lautite (CuAsS) in Pnma was studied in r2SCAN, where its density equals 4.90 g/cm³, its energy above competing phases equals -24 meV/atom, its cohesive energy equals 3.48 eV/atom and its states at Fermi level equals 0.02 per eV per atom. As measured, CuAsS (lautite, Pna21) has a density of 4.9 g/cm³ (measured). Within r2SCAN, LuNi4SnB in F-43m is found to have a density of 8.69 g/cm³, an energy above competing phases of 459 meV/atom, a cohesive energy of 4.62 eV/atom and a states at Fermi level of 0.50 per eV per atom.